The reaction Ge-H* + PCl3 → Ge-Cl* + PHCl2 on H-capped germanium (100)-(2×1) surface, one H on each atom of the dimers (surface cell area 1.28 nm²) was studied in r2SCAN+rVV10 (remark: not checked against measurements), where its ΔE, separated reactants → adsorbed products equals -0.75 eV, its overall reaction energy, separated reactants to separated products equals -0.44 eV and its by-product desorption energy equals 0.31 eV.
Within rev-vdW-DF2, the Ti_Co defect 4.1 Å beneath the Al/Co-terminated (110) surface of CoAl (remark: this method missed its lab check on pure metals) is found to have a reaction energy for substituting Ti for Co, consuming solid Ti and forming ferromagnetic solid Co of 1.65 eV.
Within HSE06 on r2SCAN geometries, an O atom (bonded to 1 Ga and 2 Zn at 1.87 to 2.05 Å) in glassy InGaZnO4 (defect-free, melt-quenched sample 4) (remark: such values missed their lab check; a learned potential made the glass) is found to have a ¹⁷O quadrupolar coupling constant C_Q of 3.34 MHz.
Mg-Hf co-doped wurtzite AlN with 12.5% Mg and 12.5% Hf on the cation sites (stress-free, one Al36Mg6Hf6N48 SQS, homogeneous ferroelectric reversal along the path through the layered-hexagonal nonpolar reference) was studied in LDA (remark: not checked against measurements), where its ferroelectric switching barrier equals 85.8 meV per formula unit, its ΔE between final and initial polarization states, E_final − E_initial, with dopants kept on their original sites equals -7.0 meV per formula unit and its c-axis spontaneous polarization, half the polarization change on switching equals 118.7 μC/cm².
Within ωB97X-D3(BJ), gaseous SiI2⁺ (doublet, cation of: diiodosilylene) is found to have a Hirshfeld charge of the silicon atom of 0.44 e, a per-atom I Hirshfeld charge of 0.28 e, a Hirshfeld spin population on the Si atom of 0.56 and a Hirshfeld atomic spin population of each I of 0.22.
A substitutional rhodium impurity at the silicon site (RhSi) in beta-trisilicon tetranitride (M_tot = 1 μ_B at q = 0, M_tot = 2 μ_B at q = -1) was studied in HSE06 (remark: such barriers missed their lab check, and real ones can be far lower), where its hole capture barrier from Marcus theory (initial charge state -1) equals 0.70 eV.
the 8-formula-unit anatase TiO2 cell containing 2 substitutional In_Ti and 2 interstitial H_i (stress-free P1 cell, most stable atomic arrangement found, axes from the ideal anatase lattice (a ≤ b), evaluated for a single domain at 0 K with strain clamped) was studied in r2SCAN+rVV10 with PBEsol's Born charges and ε∞ (remark: this method missed its lab check), where its ε_r along b between E = −1 and +1 MV/cm equals 63.7, its induced polarization along b at 1 MV/cm (stiffer sense) equals 5.35 μC/cm², its ESD at 1 MV/cm along b (stiffer bias polarity) equals 2.61 J/cm³, its P(1 MV/cm) − P(0) along the softer sense of b equals 5.75 μC/cm² and its W_st (1 MV/cm, E ∥ b, softer sense) equals 2.89 J/cm³.
An O atom (bonded to 3 In and 1 Zn; 3.68 Å from the defect) at an O vacancy (charge 0; the missing O was bonded to 3 In; nearest metals In at 1.3 Å, In at 2.2 Å, In at 3.0 Å, Zn at 3.3 Å and In at 3.3 Å) in amorphous In-Ga-Zn-O (In:Ga:Zn = 5:1:6) was studied in r2SCAN (remark: not checked against measurements; a learned potential made the glass; includes a lasting rearrangement of the glass; with the core hole its sign may differ), where its O 1s XPS binding energy shift (initial-state approximation) referenced to the mean of all O sites in the defect-free film equals 0.68 eV and its initial-state O 1s core-level shift (CLS) from the same atom's binding energy in the pristine structure equals -0.06 eV.
yttrium and tungsten co-doped ZrO2, monoclinic P21/c polymorph, 12.5% and 6.25% of cation sites respectively (σ = 0, single SQS configuration, Zr26Y4W2O64) was studied in LDA (remark: not checked against measurements), where its shortest pseudocubic lattice parameter equals 5.106 Å, its pseudocubic lattice parameter b_pc, with a_pc ≤ b_pc ≤ c_pc equals 5.200 Å and its max(a_pc, b_pc, c_pc) equals 5.239 Å.
Within ωB97X-D3(BJ), the abstraction saddle point of the gas-phase reaction SiH3N(CH3)2 + NH2 → SiH2N(CH3)2 + NH3 (along the doublet reaction coordinate) is found to have a Si···H separation in the bond undergoing cleavage of 1.60 Å, a Mayer bond order (MBO) of the Si–H bond being broken of 0.71, a d(N–H) of the forming bond of 1.53 Å and a Mayer bond index for the forming N-H bond of 0.30.
the gas-phase reaction SnH3(nPr) → SnH2 + C3H8 was studied in PBE0-D3(BJ) (remark: not checked against measurements), where its enthalpy change of the reaction at 298 K equals 58.3 kJ mol⁻¹ and its reaction entropy change at 298 K, 1 bar equals 144 J/(mol K).
Within HSE06 + a hydrogenic model with r2SCAN's band mass, a substitutional bromine impurity at the oxygen site (BrO) in rutile germanium oxide (P4_2/mnm) (remark: the host's gap may be too narrow; this method missed its lab check) is found to have a (0/+) donor level above the valence band of 3.78 eV and a (0/+) donor level below the conduction band of 0.02 eV.